Simulation summary

Crystal & System & Functional & Remark & Result \\
\hline
aqueous cleavage of the Si-O bond of Si(OH)2-O in the ring Si(OH)2O(SiH2O)4 (a cluster model of SiO2) by two HF & 3 additional explicit water molecules, 1 M preassociated etchant, associative pathway & r2SCAN-D4/SMD//B3LYP-D4 & this method missed its lab check & Gibbs energy of activation at 25 °C taken as the largest increase from the reactants or any preceding minimum 44.2 kJ mol⁻¹; log10(k$_{Eyring}$/s⁻¹) per bond at 25 °C with 1 mol/L pre-associated etchant 5.1 \\
hydrolytic cleavage of the silicon–oxygen bond of the SiO$_{2}$ model compound Si(OSiH$_{3}$)$_{2}$(OH)-OH facilitated by aqueous H$_{3}$PO$_{4}$ & 3 extra explicit H2O, [etchant] = 1 M, associative alternative to the lowest pathway found & ωB97M-V/SMD//B3LYP-D4 & this method missed its lab check & Gibbs energy of activation at 25 °C taken as the largest increase from the reactants or any preceding minimum 81.8 kJ mol⁻¹ \\
hydrolysis of the Si–O bond in the SiO$_{2}$ cluster model Si(OSiH$_{3}$)(OH)$_{2}$-OSiH$_{3}$ by H2O in aqueous solution & competing associative path, not the lowest found, 2 extra explicit waters, pure water & DLPNO-CCSD(T)/CBS//B3LYP-D4 plus ωB97M-V/SMD solvation & this method missed its lab check & Gibbs energy of activation at 25 °C taken as the largest increase from the reactants or any preceding minimum 107.5 kJ mol⁻¹ \\
wet chemical oxidation of the Ga-P bond in GaP (cluster model Ga(OH)$_{2}$(H$_{2}$O)-PH$_{2}$) by aqueous Cl$_{2}$ & 3 extra explicit H2O, [etchant] = 1 M, multistep oxidation pathway & r2SCAN-D4/SMD//B3LYP-D4 & this method missed its lab check; rough, as its top isn't a saddle; the metal has fewer neighbors than in many solids, so may react far more easily than its film; the metal may hold too few waters; ωB97M-V's barriers on metals are below measured ones & Gibbs energy of activation at 25 °C taken as the largest increase from the reactants or any preceding minimum 5.1 kJ mol⁻¹; log₁₀(k$_{TST}$/s⁻¹) per bond (25 °C, [etchant] = 1 M) 11.9 \\
the aqueous oxidation of the Ge-Si bond of Ge(OH)3-SiH3 (a cluster model of SiGe) by peracetic acid with HF & 3 further explicit waters, etchant at 1 mol/L, its parts already together, multistep oxidation & ωB97M-V/C-PCM//B3LYP-D4 & this method missed its lab check; ωB97M-V's barriers for Ge and SiGe are far above those from measured etch rates & ΔG‡(25 °C, largest rise from reactants or any earlier minimum, incl. off-path) 69.9 kJ mol⁻¹; log10(k$_{Eyring}$/s⁻¹) per bond at 25 °C with 1 mol/L pre-associated etchant 0.6 \\
Sn-O bond breaking in Sn(CH$_{3}$)$_{2}$(OH)-OSn(OH)$_{2}$CH$_{3}$ by aqueous OH⁻, as a cluster model of a tin-oxo resist & extra explicit H2O: 3, etchant: 1 mol/L, reaction type: hydrolysis & PBE0-D3(BJ)/SMD//B3LYP-D4 & this method missed its lab check; rough, as its top isn't a saddle; the metal has fewer neighbors than in many solids, so may react far more easily than its film; the metal may hold too few waters; ωB97M-V's barriers on metals are below measured ones; forms with a further bridge, which can be much lower, were left out & Gibbs energy of activation at 25 °C taken as the largest increase from the reactants or any preceding minimum 11.0 kJ mol⁻¹; log₁₀(k$_{TST}$/s⁻¹) per bond (25 °C, [etchant] = 1 M) 10.9 \\
the aqueous oxidation of the Ge-Si bond of GeH(OH)2-SiH3 (a cluster model of SiGe) by ClO⁻ & 3 further explicit waters, etchant at 1 mol/L, multistep oxidation & ωB97M-V/SMD//B3LYP-D4 & this method missed its lab check; only the oxidant's O transfer was searched, and its Cl transfer may be much faster; ωB97M-V's barriers for Ge and SiGe are far above those from measured etch rates & Gibbs energy of activation at 25 °C taken as the largest increase from the reactants or any preceding minimum 50.5 kJ mol⁻¹; log₁₀(k$_{TST}$/s⁻¹) per bond (25 °C, [etchant] = 1 M) 3.9; log10 of the bimolecular Eyring rate constant per bond (L mol⁻¹ s⁻¹, 25 °C, dilute limit) 3.9 \\
reaction SiF$_{3}$-SiH$_{2}$BH$_{3}$⁻ + OH⁻ in water that cleaves the Si-Si bond (cluster model of B-doped silicon) & associative pathway, 3 additional explicit waters, etchant concentration 1 mol/L & PBE0-D3(BJ)/SMD//B3LYP-D4 & this method missed its lab check; continuum solvation is poor at so high a charge & Gibbs energy of activation at 25 °C taken as the largest increase from the reactants or any preceding minimum 118.2 kJ mol⁻¹; log₁₀(k$_{TST}$/s⁻¹) per bond (25 °C, [etchant] = 1 M) -7.9 \\
the aqueous cleavage of the Si-Ge bond of Si(OH)-Ge at a corner of a ten-atom cage cut from silicon and capped with H, as on a (111) face, with Si elsewhere (a cluster model of SiGe) by HF2⁻ & 3 further explicit waters, etchant at 1 mol/L, an alternative to the lowest path found, associative path & ωB97M-V/C-PCM//B3LYP-D4 & this method missed its lab check; ωB97M-V's barriers for Ge and SiGe are far above those from measured etch rates & Gibbs energy of activation at 25 °C taken as the largest increase from the reactants or any preceding minimum 65.7 kJ mol⁻¹ \\
acid hydrolysis of the Sn–O bond in the SnO cluster model Sn(OH)-OSnOH by aqueous H$_{3}$O⁺ & extra explicit H2O: 3, etchant: 1 mol/L, reaction type: hydrolysis & ωB97M-V/SMD//B3LYP-D4 & this method missed its lab check; rough, as its top isn't a saddle; the metal has fewer neighbors than in many solids, so may react far more easily than its film; the metal may hold too few waters; ωB97M-V's barriers on metals are below measured ones; forms with a further bridge, which can be much lower, were left out & Gibbs energy of activation at 25 °C taken as the largest increase from the reactants or any preceding minimum 38.3 kJ mol⁻¹; log₁₀(k$_{TST}$/s⁻¹) per bond (25 °C, [etchant] = 1 M) 6.1 \\
water attack facilitated by H$_{3}$PO$_{4}$(aq) on the SiN_x model cluster Si(OH)$_{3}$-NH$_{2}$ with rupture of the Si–N bond & associative pathway, 3 additional explicit waters, etchant concentration 1 mol/L & DLPNO-CCSD(T)/CBS//B3LYP-D4 plus ωB97M-V/SMD solvation & this method missed its lab check; another of the molecules may react from a side branch more easily; ωB97M-V's Si-N barriers are far below those from measured etch rates & Gibbs energy of activation at 25 °C taken as the largest increase from the reactants or any preceding minimum 34.5 kJ mol⁻¹; log₁₀(k$_{TST}$/s⁻¹) per bond (25 °C, [etchant] = 1 M) 6.8 \\
aqueous hydrolysis of the Si–N bond in the silicon nitride cluster model Si(NHSiH$_{3}$)$_{2}$F–NHSiH$_{3}$, assisted by acetic acid & associative pathway, 3 additional explicit waters, etchant concentration 1 mol/L & ωB97M-V/C-PCM//B3LYP-D4 & this method missed its lab check; ωB97M-V's Si-N barriers are far below those from measured etch rates & Gibbs energy of activation at 25 °C taken as the largest increase from the reactants or any preceding minimum 55.8 kJ mol⁻¹; log₁₀(k$_{TST}$/s⁻¹) per bond (25 °C, [etchant] = 1 M) 3.0 \\